DFT results

According to hybrid DFT (HSE06), O vacancy near the amorphous HfO<sub>2</sub>/amorphous InGaZnO<sub>4</sub> interface (0.1 Å from interface 2 in a-InGaZnO<sub>4</sub>, coordinated by 2 Hf, 1 In and 1 Zn) (remark: one site in one model; one charge is only metastable; a nearby site is lower; a lower state of another sort isn't counted; a lower structure may be missing; this method missed its lab check; includes rebonding) has a ΔQ = (Σ m<sub>i</sub> ΔR_i²)^½ between charge states +2 and 0 of 16.7 amu^½ Å.
At the DD-r²SCAN level, Te on O's site in alpha-quartz SiO2 (P3221) (net spin 2 μB at charge +2 and 1 μB at charge +1, in a metastable form at charge +2) shows a ΔQ in the one-dimensional configuration coordinate diagram (+2/+1) of 9.48 amu^½ Å and a ΔR<sub>max</sub> between charge states +2 and +1 of 1.14 angstrom.
At the HISS level, a Ti interstitial in monoclinic HfO<sub>2</sub> (P2<sub>1</sub>/c) (net magnetization 1 μB (q = -1), 0 μB (q = -2)) shows a ΔQ in the one-dimensional configuration coordinate diagram (-1/-2) of 3.02 amu^½ Å and a ΔR<sub>max</sub> between charge states -1 and -2 of 0.17 angstrom.
At the DD-r²SCAN level, Si-site Rh in 4H-SiC (at a hexagonal (h) Si lattice site, total spin moment 2 μB in the -1 charge state and 3 μB in the -2 charge state) shows a ΔQ in the one-dimensional configuration coordinate diagram (-1/-2) of 0.60 amu^½ Å and a ΔR<sub>max</sub> between charge states -1 and -2 of 0.08 angstrom.
According to hybrid DFT (HSE06), near-interface O vacancy in Al<sub>2</sub>O<sub>3</sub>/Ge(001) (3.5 Å into the amorphous Al<sub>2</sub>O<sub>3</sub> film, measured from interface 1 (top (001) surface of Ge in contact with Al<sub>2</sub>O<sub>3</sub>), site with 3-fold coordination to Al) (remark: one site in one model; one charge is only metastable; includes a wider rearrangement of the stack; not converged with the cell's size; a lower structure may be missing; this method missed its lab check; includes rebonding) has a ΔQ = (Σ m<sub>i</sub> ΔR_i²)^½ between charge states +2 and 0 of 22.5 amu^½ Å.
According to DD-r²SCAN, a C interstitial in wurtzite AlN (P6<sub>3</sub>mc) (total spin moment of 0 μB in the +2 charge state and 1 μB in the +1 charge state, with a metastable structure in the +2 charge state) has a ΔQ in the one-dimensional configuration coordinate diagram (+2/+1) of 3.63 amu^½ Å and a ΔR<sub>max</sub> between charge states +2 and +1 of 0.58 angstrom.
At the DD-r²SCAN level, a substitutional Mn atom in Ge-I (net magnetization 3 μB (q = 0), 4 μB (q = -1)) (remark: may be a broken-symmetry spin state; depends on the cell's size) shows a ΔQ in the one-dimensional configuration coordinate diagram (0/-1) of 1.91 amu^½ Å and a ΔR<sub>max</sub> between charge states 0 and -1 of 0.07 angstrom.
At the hybrid DFT (HSE06) level, In-site Fe in bixbyite In<sub>2</sub>O<sub>3</sub> (6-fold O-coordinated In site, mean distance 2.18 Å, total magnetic moment 3 μB for q = +2 and 4 μB for q = +1, metastable configuration for q = +1) shows a ΔQ in the one-dimensional configuration coordinate diagram (+2/+1) of 2.38 amu^½ Å and a ΔR<sub>max</sub> between charge states +2 and +1 of 0.26 angstrom.
At the DD-r²SCAN level, Zr-site Ca in monoclinic ZrO<sub>2</sub> (P2<sub>1</sub>/c) (net magnetization 1 μB (q = -1), 0 μB (q = -2)) (remark: one charge is never the lowest (negative U)) shows a ΔQ in the one-dimensional configuration coordinate diagram (-1/-2) of 2.50 amu^½ Å and a ΔR<sub>max</sub> between charge states -1 and -2 of 0.18 angstrom.
According to hybrid DFT (HSE06), a C vacancy near the interface of SiO2 on 4H-SiC(11-20) (at a depth of 3.8 Å in the 4H-SiC from interface 2, site bound to 4 Si) (remark: one site in one model; includes a wider rearrangement of the stack; the carrier is trapped on other atoms nearby; this method missed its lab check; includes rebonding) has a ΔQ = (Σ m<sub>i</sub> ΔR_i²)^½ between charge states 0 and -2 of 8.3 amu^½ Å.
At the hybrid DFT (HSE06) level, H_i near the a-Al<sub>2</sub>O<sub>3</sub>/a-InGa<sub>3</sub>Zn<sub>2</sub>O<sub>8</sub> interface (within amorphous InGa<sub>3</sub>Zn<sub>2</sub>O<sub>8</sub>, 0.6 Å off interface 1, attached to 1 O in charge state q = +1, to 1 Ga and 1 Zn in charge state q = -1) (remark: one site in one model; one charge is only metastable; its depth differs with its charge; this method missed its lab check; includes rebonding) shows a ΔQ = (Σ m<sub>i</sub> ΔR_i²)^½ between charge states +1 and -1 of 23.1 amu^½ Å.
According to hybrid DFT (HSE06), H_i near the a-SiO<sub>2</sub>/a-InGaZnO<sub>4</sub> interface (host a-SiO<sub>2</sub>, depth from interface 2: 6.0 Å, bonded neighbors: 1 O at q = +1, 1 Si at q = -1) (remark: one site in one model; one charge is only metastable; its depth differs with its charge; this method missed its lab check; includes rebonding) has a ΔQ = (Σ m<sub>i</sub> ΔR_i²)^½ between charge states +1 and 0 of 11.7 amu^½ Å.
According to DD-r²SCAN, the In–vacancy pair in Si-I (net magnetization 2 μB (q = -1), 1 μB (q = -2)) (remark: it has rearranged away from the named sites; the spin is unsure) has a ΔQ in the one-dimensional configuration coordinate diagram (-1/-2) of 0.76 amu^½ Å and a ΔR<sub>max</sub> between charge states -1 and -2 of 0.03 angstrom.
According to HISS, S on O's site in alpha-Al2O3 (R-3c) (net spin 0 μB at charge +4 and 1 μB at charge +3) (remark: it has rearranged away from the named sites; one charge is never the lowest (negative U); an unsure charge correction) has a ΔQ in the one-dimensional configuration coordinate diagram (+4/+3) of 3.09 amu^½ Å and a ΔR<sub>max</sub> between charge states +4 and +3 of 0.37 angstrom.
At the HISS level, Hg on C's site in C (Fd-3m) (net spin 1 μB at charge -1 and 0 μB at charge -2) shows a ΔQ in the one-dimensional configuration coordinate diagram (-1/-2) of 0.87 amu^½ Å and a ΔR<sub>max</sub> between charge states -1 and -2 of 0.05 angstrom.
At the HISS level, Sb on Ga's site in wurtzite GaN (P63mc) (net spin 1 μB at charge +1 and 0 μB at charge 0) shows a ΔQ in the one-dimensional configuration coordinate diagram (+1/0) of 4.25 amu^½ Å and a ΔR<sub>max</sub> between charge states +1 and 0 of 0.70 angstrom.